We ran MACE-MPA-0 (machine-learned potential) on La2Ni4P3 (I-4m2) and found that its elastic constant C44 is 46.99 GPa, its Poisson's ratio (Hill average) is 0.316, its longitudinal speed of sound in a polycrystal is 5.292 km/s, its transverse speed of sound in a polycrystal is 2.743 km/s and its elastic Debye temperature is 358.7 K.

We ran DFT (PBEsol) on the Be_Pt defect in tetragonal PtS (1 out of 16) and found that its substitution energy is -0.1 eV.

When the AuGaMg2Sr (100) surface (I4mm) (6.6 Å thin film) is calculated with HSE06 hybrid DFT (remark: doubtful: it includes the strain energy of another functional's geometry), the surface energy is 0.8 J/m2.

We ran HSE06+D3 on a 2D sheet of ordered Hf0.6Zr0.4Se2 (C2/m) (1-layer-thick film) and found that its mean distance to the nearest neighbour is 2.668 Å, its height between the outermost atoms is 3.144 Å, its lattice constant a is 3.762 Å and its lattice constant b is 32.53 Å.

We ran rVV10 on a 2D sheet of I6Mg2Mn (P-31m) (2L) and found that its net magnetic moment is 0.6 μB/atom.

We ran r2SCAN meta-GGA on the GeIn4S3 (100) surface (Pmmn) (11.1 Å thin film) and found that its work function is 3.8 eV.

We ran r2SCAN meta-GGA on B7CCr2Fe4Mg2 (C2/m) (far configuration) (remark: doubtful: the cells may be in different spin or electronic states, so their differences needn't come from the stated change) and found that its density of states within about 0.4 eV of the Fermi level is 0.443 states/eV per atom, its spin polarisation near the Fermi level is 1.41 % and its net spin moment of the cell is 17.41 μB.

We ran r²SCAN+D3(BJ) on the Ca2Ga6Zn (110) surface (C2/m) (20.1 Å thin film) and found that its density of states within about 0.2 eV of the Fermi level is 0.320 states/eV per atom.

We ran HSE06 hybrid DFT on the Nb5Ta6 (001) surface (C2/m) (12.4 Å thin film) and found that its density of states within about 0.2 eV of the Fermi level is 1.046 states/eV per atom.

When the Al_In^0 defect in ordered ZnIn1.5Al0.5O4 (R-3m) (supercell of 28 atoms) is calculated with DD-RSH-CAM, the calculated widest gap near the Fermi level is 4.714 eV and the calculated gap between filled and empty levels is 4.714 eV.

We ran AM05 on the Zn_Sn defect in L12 Pt3Sn (doped with 25% zinc) and found that its density of states within about 0.4 eV of the Fermi level is 0.508 states/eV per atom.

We ran HISS on C2Nb3 (R-3c) and found that its density of states within about 0.4 eV of the Fermi level is 0.350 states/eV per atom.